Calculated properties

Compound	Space group	Case	Theory	Remark	Result
KLa2InO5	I4/mcm	-	hybrid DFT (HSE06)	-	calculated lowest direct bandgap 3.99 eV
calcium nitride (Ca3N2)	Ia-3, no. 206	-	DFT (r2SCAN)	-	rigidity modulus 36 GPa; Young's modulus E 93 GPa
NiIrSi2	Pmn21, no. 31	(001) facet, nonmagnetic calculation	r2SCAN+rVV10	-	surface energy per unit area 2.4 J/m²
Mg2Be6Te3Se5	Pm, no. 6	-	r2SCAN+rVV10	-	ΔHf -0.8 eV per atom
BiFeO2(O2)	P2/c, no. 13	-	r2SCAN+U	-	mean atomic volume 14 Å³ per atom
sulvanite-type copper tantalum telluride	-	-	r2SCAN+rVV10	-	rigidity modulus 25 GPa; Young's modulus E 61 GPa
ScNi5	F-43m	-	DFT (r2SCAN)	-	mean energy for a set of vacant lattice sites 1.71 eV
Co2HfGe	Fm-3m, no. 225	(110) facet	DFT (r2SCAN)	-	WF 4.1 eV
PtGaSe	P21/c	-	hybrid DFT (HSE06)	-	calculated lowest direct bandgap 0.91 eV
silver indium diphosphate (AgInP2O7)	P21/c, no. 14	-	DFT (r2SCAN)	-	B0 79 GPa
Cs5Ge3	P1, no. 1	(101) facet	DFT (r2SCAN)	perhaps lowered by a distortion	surface energy per unit area 0.1 J/m²
TlBa2NbO6	Fm-3m, no. 225	-	hybrid DFT (HSE06)	-	calculated lowest direct bandgap 3.97 eV
Co5Ga4Te2	R-3m, no. 166	-	DFT (r2SCAN)	-	mean atomic volume 15 Å³ per atom
Ca2Rh2Al	Immm, no. 71	V_Ca⁰	DFT (r2SCAN)	-	net magnetic moment of the vacancy supercell relative to the pristine supercell 0.00 μB
niobium disulfide (NbS2)	I4/m, no. 87	(110) facet	DFT (PBEsol)	-	surface energy per unit area 0.4 J/m²
Bi2GeTeO8	P-1, no. 2	-	DFT (r2SCAN)	-	B0 118 GPa
K3Pd8Hg	Cm, no. 8	-	DFT (r2SCAN)	the magnetic order is undecided	maximum atomic magnetic moment μ_max 0.12 μB; μ_0M_s 0.02 T; magnitude of the spin polarisation P at the Fermi energy 15 %; FM stabilisation energy against the most favourable competing order 1 meV per magnetic atom
BaSr2Ge3O9	P-1, no. 2	-	DFT (r2SCAN)	-	net magnetization 0.0 Bohr magnetons per atom
Pd15S2	R-3, no. 148	-	RPBE	on (20−25)	RPBE potential of zero charge U_PZC 0.18 V; electrochemical double layer capacitance per unit area at the RPBE level 14.9 μF/cm²
Cs6Pb6Ti4Si2O21	P-31m, no. 162	-	DFT (r2SCAN)	-	mean atomic volume 20 Å³ per atom
BaHgTe	P4/nmm, no. 129	-	r2SCAN+rVV10	-	mean atomic volume 37 Å³ per atom
copper(I) selenide (Cu2Se)	P43212, no. 96	H_i	r2SCAN, against HSE06's band edges	-	ionisation energy of the defect's deepest level with respect to the closer band edge 0.32 eV
bismuth dioxide (BiO2)	Pnna, no. 52	-	hybrid DFT (HSE06)	-	net magnetization 0.0 Bohr magnetons per atom
KSrCaYTe4	P2/m	-	r2SCAN+rVV10	-	net magnetization 0.0 Bohr magnetons per atom